Simulation summary

DD-PBE0 on HSE06 geometries run on monoclinic ZrO2 in P21/c, Co on Zr's site, charge +1, spin 2, about C1 symmetry, nucleus: O with 1 Co at 1.92 Å and 2 Zr at 2.08 to 2.09 Å, 1.92 Å from the atom with the most spin (remark: a lower, rearranged state exists; the ground state is unsure) finished: isotropic ¹⁷O hyperfine coupling a = -2.06 MHz, axial ¹⁷O hyperfine coupling b (A∥ = a + 2b) = 4.22 MHz, quadrupole coupling eQVzz/h of ¹⁷O = -7.26 MHz, net spin on the atom (in its Voronoi cell) = -0.112 electrons
hybrid DFT (HSE06) run on monoclinic hafnium dioxide in P21/c, #14, vanadium on the hafnium site, charge -1, spin 1, about C1 symmetry, nucleus: O with 3 Hf at 2.12 to 2.21 Å and 1 V at 2.18 Å, 2.18 Å from the atom with the most spin finished: isotropic ¹⁷O hyperfine coupling a = 2.15 MHz, axial ¹⁷O hyperfine coupling b (A∥ = a + 2b) = 0.96 MHz, quadrupole coupling eQVzz/h of ¹⁷O = -0.99 MHz, field-gradient asymmetry η = 0.50, net spin on the atom (in its Voronoi cell) = 0.014 electrons, net s spin on the atom (in its PAW sphere) = -0.001 electrons
hybrid DFT (HSE06) run on α-Al2O3 in R-3c, interstitial Ag, charge 0, spin 1/2, about C3 symmetry, nucleus: O with 4 Al at 1.80 to 2.00 Å, 4.42 Å from the atom with the most spin, mean of 3 alike (remark: this charge is never the stable one) finished: isotropic ¹⁷O hyperfine coupling a = -8.86 MHz, axial ¹⁷O hyperfine coupling b (A∥ = a + 2b) = -0.66 MHz, quadrupole coupling eQVzz/h of ¹⁷O = -2.34 MHz, field-gradient asymmetry η = 0.89, net spin on the atom (in its Voronoi cell) = 0.004 electrons, net s spin on the atom (in its PAW sphere) = 0.001 electrons
DD-PBE0 on HSE06 geometries run on rock-salt magnesia, Ti_{Mg}–H_{i} pair, charge 0, spin 1/2, about Cs symmetry, nucleus: O with 5 Mg at 2.11 to 2.14 Å and 1 Ti at 2.15 Å, 2.15 Å from the atom with the most spin, mean of 2 alike finished: isotropic ¹⁷O hyperfine coupling a = 1.36 MHz, axial ¹⁷O hyperfine coupling b (A∥ = a + 2b) = -1.51 MHz, quadrupole coupling eQVzz/h of ¹⁷O = -0.61 MHz, net spin on the atom (in its Voronoi cell) = 0.010 electrons